Simulation summary

With DFT (LDA), we obtain for FeOF (space group Pmn2₁, #31) (-3.6% biaxial strain in the (001) plane) a magnetic moment of 0.0 μB/atom.
With rev-vdW-DF2, we obtain for SnBi2Sb2Te7 (space group P3m1) (+1.6% biaxial strain in the (0001) plane) a volume of 34 Å³/atom.
With PBE+D3(BJ), we obtain for ordered ReS₁.₂₅Se₀.₇₅ (space group P3m1, #156) a density of states within about 0.4 eV of the Fermi level of 0.741 states/eV per atom.
Calculations on ordered KCl₀.₅Br₀.₅ (space group P4/mmm, #123) with HSE06+D3(BJ) yield a calculated band gap of 5.2 eV.
Calculations on W2MoSi6 (space group C222) (+1.6% biaxial strain in the (001) plane) with r²SCAN+rVV10 yield a calculated band gap of 0.0 eV.
With rSCAN, we obtain for CoNiAsI (space group P3m1, #156) (on the lattice of CoNiPI) a density of states within about 0.2 eV of the Fermi level of 0.891 states/eV per atom and a mean Fermi velocity of 3.098 10⁵ m/s.
Calculations on ordered Mg₀.₅Zn₀.₅Te (space group P4̄m2, #115) with PET-MAD-S 1.6 (machine-learned potential) yield a volume of 31 Å³/atom.
Calculations on Si₅C₃ (space group Pm, #6) with MEAM (force field) yield a volume of 13 Å³/atom.
With PBE+D3(BJ), we obtain for Sb2S3 (space group R-3m) (+2.4% biaxial strain in the (0001) plane) an energy relative to the unstrained cell of 8.766 meV/atom and a mean in-plane stress, positive in tension of 2.438 GPa.
With DFT (PBE), we obtain for the strontium titanium ruthenium oxide Sr₂TiRuO₆ (space group P4/mmm, #123) (on the lattice of Ba2TiRuO6) a calculated band gap of 0.0 eV.
With DFT (PBEsol), we obtain for zinc-blende AlAs (space group F-43m) (-3% biaxial strain in the (001) plane) an energy relative to the unstrained cell of 14.78 meV/atom and a mean in-plane stress, positive in tension of -3.552 GPa.
With PBEsol+D3, we obtain for CdMg3O4 (space group P3m1) a calculated band gap of 1.1 eV.
Calculations on ordered In₀.₅Al₀.₅Sb (space group P4̄m2, #115) with DFT (PBEsol) yield a density of 5.040 g/cm³, a mean distance to the nearest neighbour of 2.713 Å, a lattice constant a of 4.481 Å, a lattice constant c of 6.322 Å and a shortest distance from In to another atom of 2.803 Å.
With DFT (r2SCAN), we obtain for BeSc₂P₂S (space group P6̄m2, #187) (at 3 GPa) a hole mass (harmonic mean over directions) of 0.403 m_e.
Calculations on TiVGe2Si2 (space group F222) (+3.38% shear strain between [001] and [100]) with rSCAN yield a density of states within about 0.2 eV of the Fermi level of 0.339 states/eV per atom.
Calculations on InGaSb2 (space group Pmmn) with DFT (PBEsol) yield a density of states within about 0.2 eV of the Fermi level of 0.506 states/eV per atom.
Calculations on cubic CaZrO₃ (at 1.5 GPa) with DFT (PBE) yield an electron effective mass of 0.52 m_e.
With DFT (PBEsol), we obtain for the thallium indium iodide Tl₂InI₃ (space group Cmmm, #65) a formation energy of -0.7 eV/atom.
With PBE+D3(BJ), we obtain for chalcopyrite AgAlSe₂ (space group I4̄2d, #122) (+3% biaxial strain in the (110) plane, other dimensions held) an energy relative to the unstrained cell of 16.59 meV/atom and a mean in-plane stress, positive in tension of 3.390 GPa.
With DFT (PBE), we obtain for LaZn (space group Pm-3m) a density of states within about 0.2 eV of the Fermi level of 1.062 states/eV per atom and a mean Fermi velocity of 3.964 10⁵ m/s.
With PBE+D3(BJ), we obtain for ordered In₀.₇₅Ga₀.₂₅Se (space group P3m1, #156) (+1% biaxial strain in the (0001) plane) an energy relative to the unstrained cell of 1.324 meV/atom and a mean in-plane stress, positive in tension of 0.775 GPa.
Calculations on Mn2FeNi3 (space group Pmmm) with MEAM (force field) (remark: doubtful: it relaxed to a cell whose proportions differ from the given one's by over 8%; without LO-TO splitting) yield a highest zone-center phonon of 272 cm-1.
Calculations on the molybdenum rhenium sulfide MoReS₄ (space group P6̄m2, #187) (at 1 GPa) with r²SCAN+rVV10 yield a magnetic moment of 0.1 μB/atom.
Calculations on ZnSiN₂ (space group P3m1, #156) with DFT (PBE) (remark: doubtful) yield a formation energy of -0.4 eV/atom.